DFT results

HSE06 gives the Si self-interstitial (Si_i) in 3C-silicon carbide in F-43m, no. 216 (3C polytype, charge +1, spin 1/2, about Cs symmetry, nucleus: Si with 4 C at 1.85 to 1.97 Å and 1 Si at 2.48 Å, 2.48 Å from the atom with the most spin, mean of 2 alike) (remark: this charge is never the stable one; the state is in doubt; the isotropic part lacks core polarization) a principal ²⁹Si hyperfine value (smallest in size) of -27.8 MHz, a principal ²⁹Si hyperfine value (middle in size) of -28.7 MHz and a principal ²⁹Si hyperfine value (largest in size) of -29.4 MHz.